Computed values

r²SCAN+rVV10 run on NiAs-type nickel selenide finished: electronic density of states near the Fermi level (within about 0.2 eV) = 0.637 states/eV per atom, average electron speed at the Fermi level = 4.096 10⁵ m/s
HSE06@PBE run on lithium zirconium molybdenum oxide Li₂ZrMoO₆ (R3̄), (112̄0) surface, 5.1-Å-thick slab finished: conduction band minimum below the vacuum level = 2.82 eV
PBE+D3(BJ) run on Ga4 S1 Se2 Te1 (P3m1), Sn on the Ga site (SnGa) (site 1 of 4), 25% Sn substitution finished: lattice constant a = 3.800 Å, c lattice constant = 16.15 Å, mean distance between the dopant and its 4 nearest neighbours = 2.798 Å
rev-vdW-DF2 run on tungsten molybdenum telluride WMo₂Te₆ (P3m1) finished: calculated largest gap near E_F = 0.770 eV, calculated E_gap (HOMO-LUMO) = 0.770 eV